Simulation summary

Task: estimate the r²SCAN result for Y3Rh9In3Si2 (P-62m, No. 189).
Answer: C11 230 GPa, C12 96.7 GPa, C13 140 GPa, C33 213 GPa and C44 83.2 GPa

Task: estimate the r2SCAN+rVV10 result for CsCeAuTe3 (Cmcm, No. 63).
Answer: electron effective mass along the a axis 15 mₑ